DFT results

At the r²SCAN+rVV10 level, Na3LuCl6 (R-3) shows an in-plane (ab) electron effective mass of 3.7 m_e and an electron effective mass along [001] of 5.2 m_e.

According to r²SCAN, spinel Cu2GeO4 (I41/amd) has an in-plane (ab) electron effective mass of 6.5 m_e.

At the r²SCAN level, Sr5B4TeO14 (P4/mnc) shows an in-plane (ab) electron effective mass of 1.0 m_e and an electron effective mass along [001] of 0.88 m_e.

At the r²SCAN level, AlCaIO6 (P-31c) shows an in-plane (ab) electron effective mass of 0.63 m_e and an electron effective mass along [001] of 1.1 m_e.